DFT results

- elementary step Ru(cyclo[C(CHCH<sub>3</sub>)CHCHCHCH])(ads) → Ru(ads) + cyclo[C(CHCH<sub>3</sub>)CHCHCHCH](ads) on the Ru(0001) surface: rev-vdW-DF2 (remark: the barrier may be too low, as DFT didn't follow the whole path) TS Ru···C distance (bond cleavage) 2.54 Å, absolute value of the transition-state imaginary frequency, frozen slab 74 cm-1, net Bader charge of the adsorbate at the transition state -0.51 e, zero-point vibrational energy correction to the forward reaction barrier 0.02 eV